## tetragonal ordered BaIn$_{0.5}$Ga$_{1.5}$Sn$_2$ [P$\bar{4}$m2, no. 115]
r²SCAN results
Im ε$_{inter}$ at ħω = 3 eV: 17
Im ε$_{inter}$ at ħω = 5 eV: 4.9

## Cs2Au3H6 [C2/m]
r²SCAN results
Im ε$_{inter}$ at ħω = 0.5 eV: 0.00
Im ε$_{inter}$ at ħω = 0.75 eV: 0.00
Im ε$_{inter}$ at ħω = 1 eV: 0.00
Im ε$_{inter}$ at ħω = 1.25 eV: 0.00
Im ε$_{inter}$ at ħω = 1.5 eV: 0.18
Im ε$_{inter}$ at ħω = 2 eV: 0.88

## tetragonal Au$_2$TaAl [P4mm, no. 99]
r²SCAN results
Im ε$_{inter}$ at ħω = 0.5 eV: 25
Im ε$_{inter}$ at ħω = 0.75 eV: 40
Im ε$_{inter}$ at ħω = 1 eV: 40
Im ε$_{inter}$ at ħω = 1.25 eV: 27
Im ε$_{inter}$ at ħω = 1.5 eV: 23
Im ε$_{inter}$ at ħω = 2 eV: 24

## tetragonal Y$_4$ScTe$_5$ [I4/mmm, no. 139]
r2SCAN+rVV10 results
Im ε$_{inter}$ at ħω = 0.5 eV: 24
Im ε$_{inter}$ at ħω = 0.75 eV: 33
Im ε$_{inter}$ at ħω = 1 eV: 28
Im ε$_{inter}$ at ħω = 1.25 eV: 12
Im ε$_{inter}$ at ħω = 1.5 eV: 6.3
Im ε$_{inter}$ at ħω = 2 eV: 3.3

## monoclinic IrPd$_3$B$_2$ [C2/m, no. 12]
r²SCAN results
Im ε$_{inter}$ at ħω = 0.5 eV: 59
Im ε$_{inter}$ at ħω = 0.75 eV: 40
Im ε$_{inter}$ at ħω = 1 eV: 38
Im ε$_{inter}$ at ħω = 1.25 eV: 31
Im ε$_{inter}$ at ħω = 1.5 eV: 22
Im ε$_{inter}$ at ħω = 2 eV: 18

## tetragonal Mg$_4$AgZn [I422, no. 97]
r²SCAN results
Im ε$_{inter}$ at ħω = 0.5 eV: 111
Im ε$_{inter}$ at ħω = 0.75 eV: 77
Im ε$_{inter}$ at ħω = 1 eV: 88
Im ε$_{inter}$ at ħω = 1.25 eV: 41
Im ε$_{inter}$ at ħω = 1.5 eV: 23
Im ε$_{inter}$ at ħω = 2 eV: 9.8

## rhombohedral SrMgAg$_4$Sn$_2$ [R$\bar{3}$m, no. 166]
r²SCAN results
Im ε$_{inter}$ at ħω = 0.5 eV: 27
Im ε$_{inter}$ at ħω = 0.75 eV: 22
Im ε$_{inter}$ at ħω = 1 eV: 32
Im ε$_{inter}$ at ħω = 1.25 eV: 33
Im ε$_{inter}$ at ħω = 1.5 eV: 25
Im ε$_{inter}$ at ħω = 2 eV: 21

## monoclinic Pd$_8$Sb$_2$Te [C2/m, no. 12]
r²SCAN results
Im ε$_{inter}$ at ħω = 3 eV: 11
Im ε$_{inter}$ at ħω = 5 eV: 6.4

## tetragonal Pt$_9$AuSn$_2$ [P4/mmm, no. 123]
r²SCAN results
Im ε$_{inter}$ at ħω = 0.5 eV: 52
Im ε$_{inter}$ at ħω = 0.75 eV: 43
Im ε$_{inter}$ at ħω = 1 eV: 28
Im ε$_{inter}$ at ħω = 1.25 eV: 33
Im ε$_{inter}$ at ħω = 1.5 eV: 45
Im ε$_{inter}$ at ħω = 2 eV: 32

## ZrRh3Ga2 [P-3m1]
r²SCAN results
Im ε$_{inter}$ at ħω = 0.5 eV: 35
Im ε$_{inter}$ at ħω = 0.75 eV: 29
Im ε$_{inter}$ at ħω = 1 eV: 18
Im ε$_{inter}$ at ħω = 1.25 eV: 19
Im ε$_{inter}$ at ħω = 1.5 eV: 21
Im ε$_{inter}$ at ħω = 2 eV: 18

## monoclinic Sc$_2$RhGe [P2$_1$/m, no. 11]
r²SCAN results
Im ε$_{inter}$ at ħω = 3 eV: 14
Im ε$_{inter}$ at ħω = 5 eV: 10

## hexagonal La$_2$Ni$_{12}$Si$_7$ [P$\bar{6}$, no. 174]
r²SCAN results
Im ε$_{inter}$ at ħω = 0.5 eV: 96
Im ε$_{inter}$ at ħω = 0.75 eV: 68
Im ε$_{inter}$ at ħω = 1 eV: 41
Im ε$_{inter}$ at ħω = 1.25 eV: 28
Im ε$_{inter}$ at ħω = 1.5 eV: 20
Im ε$_{inter}$ at ħω = 2 eV: 16

## orthorhombic La$_3$Ge$_5$ [Cmcm, no. 63]
r²SCAN results
Im ε$_{inter}$ at ħω = 3 eV: 16
Im ε$_{inter}$ at ħω = 5 eV: 9.7

## La4Ag2ZnAl [R-3m]
r²SCAN results
Im ε$_{inter}$ at ħω = 0.5 eV: 77
Im ε$_{inter}$ at ħω = 0.75 eV: 36
Im ε$_{inter}$ at ħω = 1 eV: 28
Im ε$_{inter}$ at ħω = 1.25 eV: 27
Im ε$_{inter}$ at ħω = 1.5 eV: 24
Im ε$_{inter}$ at ħω = 2 eV: 17

## tetragonal Zr$_5$InSb$_2$ [I4/mcm, no. 140]
r²SCAN results
Im ε$_{inter}$ at ħω = 0.5 eV: 66
Im ε$_{inter}$ at ħω = 0.75 eV: 43
Im ε$_{inter}$ at ħω = 1 eV: 36
Im ε$_{inter}$ at ħω = 1.25 eV: 24
Im ε$_{inter}$ at ħω = 1.5 eV: 21
Im ε$_{inter}$ at ħω = 2 eV: 15

## monoclinic Ru$_2$RhPt$_6$ [C2/m, no. 12]
r²SCAN results
Im ε$_{inter}$ at ħω = 3 eV: 14
Im ε$_{inter}$ at ħω = 5 eV: 4.7